Simulation summary

Formula & System & Functional & Remark & ε⊥^S (static, E ⊥ c) & low-frequency dielectric constant for E ∥ c, clamped cell \\
\hline
ZnO (wurtzite), Li content 16.7% and B content 16.7% of cation sites & unstressed, disorder represented by a single Zn₃₂Li₈B₈O₄₈ quasirandom cell & DFT-LDA & not checked against measurements & 9.17 & 10.36 \\
wurtzite AlN with Zn on 8.33% of the cation sites and Ti on 8.33% of the cation sites & stress-free, one quasi-random Al40Zn4Ti4N48 cell & r2SCAN meta-GGA & - & 8.78 & 11.48 \\